DFT results

* Sc5SbTe5 (C2/m, monoclinic), neutral missing tellurium atom (V_Te): r2SCAN+rVV10 change in net spin moment caused by a single vacancy 0.00 Bohr magnetons
* CdGa2SnAs4 (I-42m, tetragonal): r2SCAN ΔHf -0.3 eV atom⁻¹
* Ba2V2O5(101) (P4/mmm, tetragonal): r2SCAN surface energy γ 0.9 J/m2
* Ba3W2O9 (R-3c): r2SCAN self-trapped hole level depth 2.22 eV, self-trapped hole (STH) binding energy 0.82 eV, depth of the self-trapped hole level on O 2.22 eV
* Sc5Ge3(0001) (P63/mcm, hexagonal): r2SCAN (remark: on (0001), nearest to Sc) final-state energy for CH4 dissociation onto adjacent sites (r2SCAN) -0.65 eV
* spinel Na2WO4: G0W0 with spin-orbit coupling calculated band-gap energy 7.8 eV
* thortveitite-type Sc2Ge2O7, interstitial iron atom (Fe_i): r2SCAN V(host + one Fe atom) − V(host) 8.5 Å3, change in total magnetic moment of the cell on adding one Fe atom 4 Bohr magnetons
* CuPdO2(111) (Pmna, orthorhombic): RPBE DFT-RPBE adsorption energy E_ads of O 2.39 eV, DFT-RPBE adsorption energy E_ads of Cl -0.39 eV, DFT-RPBE ΔΔE_ads(O − Cl) 2.78 eV
* BaGa2O4 (P63, hexagonal): r2SCAN self-trapped hole (STH) binding energy 0.803 eV, self-trapped hole level depth 2.09 eV
* V8Tc (R-3, rhombohedral): r2SCAN V/N 13 Å³/atom
* MgSc5N6 (C2/m), (10-1) surface: r2SCAN surface energy γ 1.3 J/m2
* AgCuAl2S4 (I-42m, tetragonal): HSE06 calculated smallest direct band-gap energy Eg,dir 2.60 eV, calculated Eg^SOC 2.58 eV, mass density 3.68 g/cm3, decomposition energy (negative if stable) 38 meV atom⁻¹